DFT results

t-Se, Sb at a substitutional site (Sb_Se), substituted fraction x = 1/27 by PBE+D3 (remark: doubtful: it includes the strain energy of another functional's geometry) -> substitution energy -0.11 eV
MgZnO2 [Pm], Cu substituting for Mg (site 3 of 3), 1 in 6 by PBEsol -> substitution energy 5.00 eV
GeSi3 [P3m1], Ga substituting for Si (next to 1 Ge and 3 Si), 1 in 27 by LDA -> substitution energy 0.41 eV
InGaAlSb3 [Pmm2], Te substituting for Sb (site 4 of 6), 1 in 12 by LDA (remark: doubtful: it includes the strain energy of another functional's geometry) -> substitution energy 0.40 eV
hafnium zirconium titanium silicide (Hf2ZrTiSi4) [Pm], substitutional As on the Si site (As_Si) (site 1 of 4), substituted fraction x = 1/16 by MACE-MPA-0 (machine-learned potential) -> substitution energy 0.25 eV
cubic ZrN, substitutional F on the N site (F_N), substituted fraction x = 1/16 by SevenNet-0 (machine-learned potential) -> substitution energy 0.07 eV
gahnite (ZnAl2O4), substitutional Sn on the Al site (Sn_Al), substituted fraction x = 1/8 by PBEsol -> substitution energy 6.29 eV
ordered CdSe0.75Te0.25 [P3m1], substitutional Al on the Cd site (Al_Cd) (site 2 of 4), substituted fraction x = 1/16 by BLYP+D3(BJ) (remark: doubtful: it includes the strain energy of another functional's geometry) -> substitution energy -0.03 eV
ordered Ti0.5Hf0.5Se2 [P-3m1], substitutional Bi on the Hf site (Bi_Hf), substituted fraction x = 1/4 by PET-OMAD-S (machine-learned potential) (remark: doubtful: it includes the strain energy of another functional's geometry) -> substitution energy 4.08 eV
TiSi2C3 [P3m1], substitutional Hf on the Ti site (Hf_Ti) (site 1 of 2), substituted fraction x = 1/8 by PET-OMat-S (machine-learned potential) -> substitution energy 0.32 eV
rhombohedral WS2, substitutional Mo on the W site (Mo_W), substituted fraction x = 1/16 by r²SCAN+rVV10 -> substitution energy -0.25 eV
strontium titanium tin oxide (Sr3Ti2SnO9) [P4/mmm], substitutional P on the O site (P_O) (site 1 of 4), substituted fraction x = 1/18 by PBE (remark: doubtful) -> substitution energy 5.81 eV
C [Fd-3m], Si at a substitutional site (Si_C), substituted fraction x = 1/32 by PBEsol -> substitution energy 3.79 eV
ordered MoSe0.25Te1.75 [P3m1], substitutional In on the Mo site (In_Mo) (site 4 of 4), substituted fraction x = 1/12 by WC (remark: doubtful: it includes the strain energy of another functional's geometry) -> substitution energy 2.82 eV
barium magnesium phosphide (BaMg2P2) [P-3m1], substitutional Cu on the Mg site (Cu_Mg), substituted fraction x = 1/12 by TPSS (remark: doubtful: it includes the strain energy of another functional's geometry) -> substitution energy 2.39 eV
ordered Ga0.5Al0.5 [Pm], substitutional Zn on the Al site (Zn_Al) (next to 8 Al and 4 Ga), substituted fraction x = 1/16 by MACE-MPA-0 (machine-learned potential) (remark: doubtful: it relaxed to a cell whose proportions differ from the given one's by over 8%) -> substitution energy 0.06 eV
ordered InP0.2As0.8 [Cm], substitutional Sn on the In site (Sn_In) (site 2 of 5), substituted fraction x = 1/15 by PBEsol (remark: doubtful) -> substitution energy 0.63 eV
tantalum titanium silicide (TaTi3Si4) [Pmmm], substitutional W on the Ti site (W_Ti) (site 2 of 3), substituted fraction x = 1/12 by PET-OMAD-S (machine-learned potential) -> substitution energy 1.18 eV
ordered Zr0.5Ti0.5N [P3m1], substitutional W on the Zr site (W_Zr), substituted fraction x = 1/9 by PET-MAD-S 1.6 (machine-learned potential) -> substitution energy 2.95 eV
ordered InP0.5Sb0.5 [R3m], substitutional Ge on the In site (Ge_In) (next to 3 P and 1 Sb), substituted fraction x = 1/14 by MACE-MPA-0 (machine-learned potential) -> substitution energy 1.00 eV
tantalum titanium carbide (Ta3TiC4) [Pm-3m], substitutional P on the C site (P_C) (next to 6 Ta), substituted fraction x = 1/16 by r²SCAN (remark: doubtful) -> substitution energy 2.54 eV
defect chalcopyrite ZnGa2Te4, substitutional Si on the Ga site (Si_Ga) (site 1 of 2), substituted fraction x = 1/10 by LDA (remark: doubtful: it includes the strain energy of another functional's geometry) -> substitution energy 1.59 eV
HfMoCN [P3m1], substitutional P on the N site (P_N), substituted fraction x = 1/9 by r²SCAN -> substitution energy 2.37 eV
LuOs3B2 [P6/mmm], Ru substituting for Os, 1 in 18 by r²SCAN -> substitution energy -0.32 eV